## orthorhombic Lu₃B₅O₁₂ (Pmna), point defect Luᵢ
r2SCAN with HSE06 band edges results
number of unpaired spins in charge state +3: 0.00
number of unpaired spins in charge state +2: 1
number of unpaired spins in charge state +1: 0.00
number of unpaired spins in charge state 0: 1
number of unpaired spins in charge state -1: 2
number of unpaired spins in charge state -2: 1

## zinc-blende GeSi, point defect Au_Si
r2SCAN with HSE06 band edges results
remark: further charges may be stable
number of unpaired spins in charge state 0: 1
number of unpaired spins in charge state -1: 0.00

## cubic double perovskite Ba₂MgWO₆, point defect Nb_W
r2SCAN with HSE06 band edges results
remark: further charges may be stable
number of unpaired spins in charge state 0: 1
number of unpaired spins in charge state -1: 0.00

## tetragonal Li₅La₅Si₄N₁₂ (P-4b2), point defect La_Li, site 8i at 0.12 0.29 0.14
r2SCAN with HSE06 band edges results
remark: further charges may be stable
number of unpaired spins in charge state +2: 0.00
number of unpaired spins in charge state +1: 1

## monoclinic CsOH·3H₂O (P2₁/c), point defect Vac_H, site 4e at 0.35 0.66 0.41
r2SCAN+rVV10 with HSE06 band edges results
number of unpaired spins in charge state +3: 2
number of unpaired spins in charge state +2: 1
number of unpaired spins in charge state +1: 0.00
number of unpaired spins in charge state -1: 0.00

## orthorhombic V₂O₅ (Pnma), vanadium interstitial
r2SCAN+rVV10 with HSE06 band edges results
remark: further charges may be stable
number of unpaired spins in charge state +5: 0.00
number of unpaired spins in charge state +4: 1
number of unpaired spins in charge state +3: 2
number of unpaired spins in charge state +2: 1
number of unpaired spins in charge state +1: 4

## monoclinic NaNO (P2₁/c), point defect Cl_O, site 4e at 0.03 0.15 0.86
r2SCAN with HSE06 band edges results
number of unpaired spins in charge state +1: 0.00
number of unpaired spins in charge state 0: 1
number of unpaired spins in charge state -1: 0.00

## tetrabasic lead sulfate (Pb₅O₄(SO₄)), point defect Li_Pb, site 4e at 0.38 0.06 0.62
r2SCAN with HSE06 band edges results
remark: further charges may be stable
number of unpaired spins in charge state 0: 1
number of unpaired spins in charge state -1: 0.00

## P2S7 (P21/c), P vacancy, site 4e at 0.34 0.71 0.82
r2SCAN+rVV10 with HSE06 band edges results
remark: From another starting structure this defect rearranged the whole cell, so a lower form exists, its energies are upper limits, and its levels may be wrong
number of unpaired spins in charge state +1: 0.00
number of unpaired spins in charge state 0: 1
number of unpaired spins in charge state -1: 0.00

## CdSnP₂ chalcopyrite, point defect Sb_Sn
r2SCAN+rVV10 with HSE06 band edges results
number of unpaired spins in charge state +1: 0.00
number of unpaired spins in charge state 0: 1

## rhombohedral Mg₃TeO₆ (R-3), point defect Mgᵢ
r2SCAN with HSE06 band edges results
remark: further charges may be stable
number of unpaired spins in charge state +2: 0.00
number of unpaired spins in charge state +1: 1
number of unpaired spins in charge state 0: 0.00

## monoclinic Ag₂CdGeTe₂Se₂ (C2), point defect Vac_Cd
r2SCAN+rVV10 with HSE06 band edges results
number of unpaired spins in charge state 0: 0.00
number of unpaired spins in charge state -1: 1
number of unpaired spins in charge state -2: 0.00